Li2MgHgN2 (space group R3m) was studied in GGA-PBEsol (remark: without LO-TO splitting), where its top optical phonon equals 519 cm⁻¹.
ZnCuMg2O4 (space group No. 25) was studied in r²SCAN+rVV10 (remark: without LO-TO splitting), where its top optical phonon equals 717 cm⁻¹.